Ir [No. 225], vacancy-assisted molybdenum migration, substituting for Ir, as a complex with a vacant Ir site / PBEsol on r2SCAN geometries (remark: the same calculation in r2SCAN missed its lab check on differences between solutes; a lower, disordered structure isn't counted) / activation energy of diffusion with equilibrium vacancies 4.91 eV / activation energy of diffusion at a fixed vacancy concentration 3.08 eV